{"compound": "Sb4S3Se3", "space_group": "Pm", "method": "PBE+D3(BJ)", "shortest Sb nearest-neighbour distance [angstrom]": 2.498, "longest Sb bond length in the first coordination shell [angstrom]": 3.288}